First-principles data

[PBEsol + dilute-defect thermodynamics] orthorhombic dinickel silicide (Ni2Si) [Pnma, no. 62], Ni-rich by 0.2 at.% (remark: the same calculation in r2SCAN missed its lab check on diffusion in compounds; a lower path may exist): effective activation energy at 300 °C of diffusion by the Si vacancy, formation plus migration (along c) = 2.86 eV, effective activation energy at 300 °C of diffusion by the Ni antisite-vacancy pair, formation plus migration (along c) = 3.00 eV, effective activation energy at 300 °C of diffusion by the divacancy, formation plus migration (along c) = 2.72 eV
[PBE0-D3(BJ)//ωB97X-D3(BJ)] gas-phase dissociative electron attachment e⁻ + GaMe2(nBu) → GaMe2 + nBu⁻ (remark: not checked against measurements): thermochemical threshold energy at 0 K = 3.10 eV